Experiment gives SiC (P63mc) a formation enthalpy of -65.2 kJ/mol (6H, 298 K). Calculations on moissanite-6H (silicon carbide) (P63mc (form 1) before relaxation) with r²SCAN yield a heat of formation of -0.35 eV/atom. With PBE+D3(BJ), we obtain for AgAu$_{5}$AlSn intermetallic [R3m] a heat of formation of -0.07 eV/atom. Calculations on Tm$_{2}$V$_{6}$Mn$_{2}$Fe$_{9}$ intermetallic [R-3m] with PBE yield a heat of formation of -0.03 eV/atom. With MACE-MPA-0 (machine-learned potential), we obtain for MgGeZn$_{2}$O$_{4}$ [Cm] a heat of formation of -1.71 eV/atom. Calculations on Li$_{13}$Sn$_{5}$ intermetallic [P-3m1] with r²SCAN yield a heat of formation of -0.44 eV/atom. Calculations on thorium ruthenium germanide (ThRu$_{2}$Ge$_{2}$) [I4/mmm] with r2SCAN+rVV10 yield a heat of formation of -0.76 eV/atom. Calculations on Hg2CrO4 [I4/mmm] with PBE yield a heat of formation of -0.75 eV/atom. Calculations on AgS$_{4}$Br [I4$_{1}$/a] with WC yield a heat of formation of 0.19 eV/atom. With rev-vdW-DF2, we obtain for Rh$_{2}$Au$_{2}$CSe [P4mm] a heat of formation of 0.66 eV/atom. Calculations on In$_{2}$PSb [P3m1] with LDA yield a heat of formation of -0.09 eV/atom. With PET-OMat-S (machine-learned potential), we obtain for KInSe2 [I-42d] a heat of formation of -0.89 eV/atom. With PBEsol, we obtain for copper cadmium zinc oxide (CuCd$_{2}$ZnO$_{4}$) [Amm2] a heat of formation of -0.95 eV/atom. With PET-OMAD-S (machine-learned potential), we obtain for ScAgSTe [Pmm2] a heat of formation of -0.94 eV/atom. Calculations on ScBN$_{2}$ [P-6m2] with LDA (remark: doubtful: it relaxed to a cell whose proportions differ from the given one's by over 8%) yield a heat of formation of 0.01 eV/atom. Calculations on Ga4TeSeS2 [P3m1] with LDA yield a heat of formation of -0.53 eV/atom. With PBEsol, we obtain for scandium yttrium aluminum nitride (ScY$_{2}$Al$_{2}$N$_{5}$) [C2/m] (remark: doubtful: it includes the strain energy of another functional's geometry) a heat of formation of -1.49 eV/atom.